Task: estimate the r2SCAN meta-GGA result for wurtz-stannite AgCd2GaS4.
Answer: constant-volume temperature coefficient of the bandgap at 300 K -0.33 meV/K, explicit (electron-phonon) part of the zero-point shift of E_g -93 meV and constant-volume vibrational band-gap renormalisation at 300 K -155 meV